Computed values

Task: estimate the r²SCAN+rVV10 result for the interface between Al (001) and MgAl2O4 (001) (spinel structure).
Answer: equilibrium interface separation deq 2.19 Å

Q: What does r²SCAN+rVV10 with HSE06 band edges give for the interface between Ni (001) and Nb2O5 (100) (B-type pentoxide structure)?
A: The n-type Schottky barrier is 0.446 eV.

Q: What does r²SCAN+rVV10 give for a NaF (100)/AlInP2 (100) [zincblende (110)] stack, coincidence cell 2?
A: The work of separation is 0.546 J/m2, the shortest nearest-neighbour distance across the interface is 1.79 Å and the interfacial dipole energy is -2.65 eV.

Task: estimate the DFT (r2SCAN) result for Hf2B2C [R-3m, #166].
Answer: atomic volume 10.9 Å^3/atom

Task: estimate the DFT (r2SCAN) result for Ti7C3 [R-3m, #166].
Answer: largest atomic magnetic moment 0.89 μ_B, spontaneous magnetization 0.00 T, modulus of the electron spin polarization P(EF) 0.00 % and E(lowest non-FM order) − E(FM) -26 meV per magnetic atom

Task: estimate the r²SCAN+rVV10 with HSE06 band edges result for VB2 (10-12) on a Li3Sb (100) substrate, coincidence cell 3 (remark: this method failed a lab check: a barrier's change between two metals on one substrate).
Answer: n-type Schottky barrier 0.565 eV and p-type Schottky barrier 0.463 eV

Task: estimate the r²SCAN+rVV10 with HSE06 band edges result for the RbNdS2 (0001)/RbHoSe2 (0001) heterojunction, coincidence cell 2 (remark: 4f levels left out).
Answer: valence-band edge of the film above that of the substrate -0.740 eV and conduction-band edge of the film above that of the substrate -0.229 eV

Task: estimate the r²SCAN+rVV10 with HSE06 band edges result for the ZnV2O6 (001)/TlInSe2 (110) heterojunction.
Answer: valence-band edge of the film above that of the substrate -2.50 eV and conduction-band edge of the film above that of the substrate 0.133 eV

Q: What does r²SCAN+rVV10 give for a cubic ZnS (110)/La2Zr2O7 (110) stack?
A: The work of separation is 0.769 J/m2, the shortest nearest-neighbour distance across the interface is 1.97 Å and the interfacial dipole energy is 1.63 eV.

Task: estimate the r²SCAN+rVV10 result for a GaP (110)/Bi2MoO6 (120) stack, coincidence cell 2.
Answer: work of separation 0.632 J/m2, shortest nearest-neighbour distance across the interface 1.57 Å and interfacial dipole energy -0.499 eV

Task: estimate the r²SCAN+rVV10 result for a Sc2C (0001)/Ti2N (111) stack.
Answer: work of separation 3.25 J/m2, shortest nearest-neighbour distance across the interface 2.24 Å and contact potential difference (CPD) 0.240 eV

Task: estimate the r²SCAN+rVV10 with HSE06 band edges result for Pnma IrGe(011) on F-43m TaRuSb(110) (remark: this method failed a lab check: a barrier's change between two metals on one substrate).
Answer: n-type Schottky barrier 0.461 eV and p-type Schottky barrier 0.785 eV